Within r²SCAN+rVV10, one V atom on a substrate-free GaS single layer with an isolated S vacancy in the uppermost S plane (at the transition state for passing through) is found to have an E_def of the sheet of 2.78 eV.
Within r²SCAN+rVV10, Sc adatom on free-standing 1L 1H-WS2 with a V_W + 3V_S defect complex of adjacent sites, cut from the upper face (at the transition state for passing through) is found to have an E_def of the sheet of 1.91 eV.
Within r²SCAN+rVV10, lone cesium adatom on suspended monolayer 1H-MoSe2 with a molybdenum monovacancy (at the transition state for passing through) is found to have an E_def of the sheet of 2.28 eV.